Formula & System & Theory & Remark & Result \\
\hline
the product complex of the gas-phase ligand exchange HfI4 + Al(N(CH3)2)3 → Hf(N(CH3)2)I3 + Al(N(CH3)2)2I & singlet & ωB97M-V//ωB97X-D3(BJ) & not checked against measurements & enthalpy minus the summed enthalpies of the isolated reactants, all at 298 K -193.9 kJ/mol \\
Ru(0001) with one hcp-bound O atom per four top-layer Ru atoms (2×2 periodicity) & Cl atom (in Cl3Si; bonded to Si, and to Ru of the surface; one of 4 alike) of the adsorbed product of the step Si2Cl6 → SiCl3* + SiCl3* (SiCl3 = trichlorosilyl), adsorbed at an areal density of 0.99/nm² & PBEsol ΔSCF on r²SCAN+rVV10 geometries & its lab check passed, but had no case like this; the product may have lower forms & Cl 2p3/2 core-level binding energy (CLBE, Fermi-level reference, aligned to one measured peak) 199.39 eV \\